Rb2SrCaF6 in P2_1/c, No. 14
functional: DFT-r2SCAN
VB1–VB2 splitting: 0.00 eV

CaPd4Sb2 in P4_2/mnm, No. 136
functional: DFT-r2SCAN
unscreened plasma energy of the conduction electrons: 3.50 eV
minimum Drude plasma frequency over polarization directions: 3.02 eV
energy of the lowest-lying plasmon: 13.11 eV
plasmonic quality factor −ε_1/ε_2 at 633 nm: 0.51
solar absorptance of an opaque sample: 38 %
luminous transmittance T_lum for a 10 nm thin film: 36 %

La3Zn8In3 in Immm, No. 71
functional: DFT-r2SCAN
interband imaginary permittivity ε″ at 0.5 eV: 77
interband imaginary permittivity ε″ at 0.75 eV: 59
interband imaginary permittivity ε″ at 1 eV: 45
interband imaginary permittivity ε″ at 1.25 eV: 44
interband imaginary permittivity ε″ at 1.5 eV: 31
interband imaginary permittivity ε″ at 2 eV: 21

Ba2PdGa10 in I4/mmm, No. 139
functional: DFT-r2SCAN
shear modulus μ: 30.3 GPa
modulus of elasticity: 78.0 GPa
negative ratio of transverse to axial strain: 0.29
density: 6.56 g/cm³
bulk modulus: 61.6 GPa
A^U: 0.06

GdTl in P4/mmm, No. 123
functional: DFT-r2SCAN
interband imaginary permittivity ε″ at 3 eV: 13
interband imaginary permittivity ε″ at 5 eV: 7.5

NiRh2Pt in I-4m2, No. 119
functional: DFT-r2SCAN
bulk modulus: 252 GPa

SrCuP2O7 in P2_1/c, No. 14
functional: r2SCAN+U
magnetic moment per atom: 0.00 Bohr magnetons per atom

Sr3Mg4Ga4 in Immm, No. 71
functional: DFT-r2SCAN
formation energy: -0.33 eV/atom

Cr3N in C222_1, No. 20
functional: DFT-r2SCAN
minimum chromium–nitrogen bond distance d_min: 1.96 angstrom

NiGeSe3 in C2/m, No. 12
functional: r2SCAN+rVV10
44 component of the elastic stiffness tensor in Voigt notation: 21.1 GPa
55 component of the elastic stiffness tensor in Voigt notation: 7.7 GPa
66 component of the elastic stiffness tensor in Voigt notation: 10.6 GPa
15 component of the elastic stiffness tensor in Voigt notation: 2.4 GPa
25 component of the elastic stiffness tensor in Voigt notation: -1.8 GPa
35 component of the elastic stiffness tensor in Voigt notation: -2.5 GPa

C13H10BrN5O8 in P1, No. 1
functional: r2SCAN+rVV10
2p orbital population per C atom (occupied states): 2.5
C 2p-band center vs. VBM (occupied states): -5.35 eV
1s orbital population per H atom (occupied states): 0.6
H 1s-band center vs. VBM (occupied states): -6.08 eV
2p orbital population per O atom (occupied states): 4.4
O 2p-band center vs. VBM (occupied states): -3.30 eV

Co2AuTa4Se12 in C2/m, No. 12
functional: r2SCAN+rVV10
electronic density of states at the Fermi level N(E_F): 0.22 per eV per atom

Cs2In7Bi in P-4m2, No. 115
functional: DFT-r2SCAN
Bi NQCC (absolute value): 490 MHz
frequency of the uppermost Bi NQR line: 81.6 MHz

CaY2Al in P4/mmm, No. 123
functional: DFT-r2SCAN
energy width ΔE of the hyperbolic window: 0.00 eV
mean imaginary dielectric constant ε₂ due to interband transitions at wavelengths of 800 to 2500 nm: 30

Sb4O6I in C2/m, No. 12
functional: DFT-HSE06
computed electronic band gap: 0.00 eV

CuTa4Te4Se4 in F-43m
functional: DFT-r2SCAN
EFG asymmetry (Te): 0.00
zz component of the Se electric-field-gradient tensor in its principal axis system: -0.36 ×10²¹ V/m²
EFG asymmetry (Se): 0.00

Li2USnCl8 in P-1, No. 2
functional: r2SCAN+U
m*_DOS (electrons): 11 m_e
CB effective density of states at 300 K: 8.9e+20 cm^-3
separation between the lowest conduction band and the next one of the same spin: 0.37 eV
energy of the opposite-spin conduction band minimum above the CBM: 1.01 eV
m_h: 2.1 m_e
hole density-of-states effective mass: 3.5 m_e

Ti3NbSn2C2 in P3m1, No. 156
functional: DFT-r2SCAN
ratio of absorption cross-section to particle volume for a small sphere suspended in water at wavelengths of 400 to 700 nm: 13 μm²/μm³
ratio of absorption cross-section to particle volume for a small sphere suspended in water at wavelengths of 700 to 1350 nm: 6.6 μm²/μm³

potassium scandium double molybdate in P-3m1, No. 164
functional: DFT-r2SCAN
11 component of the elastic stiffness tensor in Voigt notation: 94.4 GPa
12 component of the elastic stiffness tensor in Voigt notation: 43.0 GPa
13 component of the elastic stiffness tensor in Voigt notation: 14.8 GPa
33 component of the elastic stiffness tensor in Voigt notation: 39.0 GPa
44 component of the elastic stiffness tensor in Voigt notation: 15.1 GPa
14 component of the elastic stiffness tensor in Voigt notation: 3.0 GPa

Zr6PtSe2 in P-62m
functional: DFT-r2SCAN
total DOS at the Fermi energy calculated with SOC: 0.42 per eV per atom

C15H18N4 in P-1, No. 2
functional: r2SCAN + SOC
valence-band spin-splitting energy: 0.00 meV
valence-band spin-splitting coefficient α: 0.00 eV Å
conduction band spin-splitting energy: 0.00 meV
coefficient α of the linear-in-k spin splitting in the conduction band: 0.00 eV Å

Ba2CuMgMo2F14 in C2/c, No. 15
functional: r2SCAN+U shifted to the HSE06 gap
computed absorption onset energy minus bandgap: 0.01 eV
direct absorption edge (α = 10 μm⁻¹): 2.47 eV
α_direct at λ = 589 nm: 0.00 per μm
ideal solar cell efficiency η (thickness L = 0.5 μm, direct absorption): 8.2 %

Co2Ru2Ir5 in P-1
functional: DFT-r2SCAN
remark: metallic, and in good metals electrons carry most of the heat
bulk/shear modulus ratio: 1.66
longitudinal wave velocity: 5.66 km s⁻¹
sound velocity v_T (shear mode): 3.27 km s⁻¹
average speed of sound: 3.63 km s⁻¹
T_Debye: 455 K
minimum phonon thermal conductivity: 1.2 W m⁻¹ K⁻¹

NbPdGa in P6_3/mmc, No. 194
functional: DFT-r2SCAN
electronic density of states at the Fermi level N(E_F): 0.59 per eV per atom

La2Cu5Zn12 in R-3m, No. 166
functional: DFT-r2SCAN
5d orbital population per La atom (occupied states): 3.2
La 5d-band center vs. E_F (occupied states): -2.04 eV
4f orbital population per La atom (occupied states): 0.2
La 4f-band center vs. E_F (occupied states): -1.80 eV
3d orbital population per Cu atom (occupied states): 9.8
Cu 3d-band center vs. E_F (occupied states): -3.15 eV

LaScZn17 in R3m, No. 160
functional: DFT-r2SCAN
bulk modulus: 92 GPa

Li2Ga3VO8 in P1, No. 1
functional: DFT-r2SCAN
cell volume per atom: 12.9 Å³/atom

Rh2PtAl in Cmmm, No. 65
functional: DFT-r2SCAN
optical dielectric constant (real part, 633 nm): -12
dielectric loss factor ε″ at 633 nm wavelength: 20

KDyGe2O6 in C2/c, No. 15
functional: DFT-r2SCAN
minimum germanium–oxygen bond distance d_min: 1.72 angstrom
minimum dysprosium–oxygen bond distance d_min: 2.18 angstrom
minimum potassium–oxygen bond distance d_min: 2.75 angstrom

MnPd15Sn4 in P4/mmm, No. 123
functional: DFT-r2SCAN
3d orbital population per Mn atom (occupied states): 5.4
Mn 3d-band center vs. E_F (occupied states): -2.87 eV
4d orbital population per Pd atom (occupied states): 9.4
Pd 4d-band center vs. E_F (occupied states): -2.70 eV
5s orbital population per Sn atom (occupied states): 1.4
Sn 5s-band center vs. E_F (occupied states): -7.56 eV

CaPdAlSi2 in I-4m2
functional: DFT-r2SCAN
calcium 3d density of states at the Fermi energy per eV per calcium atom: 0.23
palladium 4d density of states at the Fermi energy per eV per palladium atom: 0.16
aluminum 3p density of states at the Fermi energy per eV per aluminum atom: 0.087
silicon 3p density of states at the Fermi energy per eV per silicon atom: 0.22

MgTiAu4 in Cmmm, No. 65
functional: DFT-r2SCAN
44 component of the elastic stiffness tensor in Voigt notation: 61.9 GPa
55 component of the elastic stiffness tensor in Voigt notation: 13.7 GPa
66 component of the elastic stiffness tensor in Voigt notation: 65.9 GPa